Simulation summary

When a Sc4HfN5(101) slab (space group No. 12) is calculated with r2SCAN, the work function φ is 2.3 eV.
When a Li2CaAg(110) slab (space group No. 52) is calculated with r2SCAN, the work function φ is 2.8 eV.
When the (110) surface of La3B2N4 (space group Immm) is calculated with r2SCAN, the work function φ is 2.2 eV.
When a Pd15P2(20-25) slab (space group No. 148) is calculated with r2SCAN+rVV10, the work function φ is 5.1 eV.
When a Tb5HgSe4(110) slab (space group No. 87) is calculated with r2SCAN+rVV10, the work function φ is 2.8 eV.
When a ScWB4(103) slab (space group No. 71) is calculated with r2SCAN, the work function φ is 3.9 eV.
When the (011) surface of HfTa2C2 (space group Immm) is calculated with PBEsol, the work function φ is 3.9 eV.
When a Ti6O(2-1-11) slab (space group No. 162) is calculated with r2SCAN, the work function φ is 3.9 eV.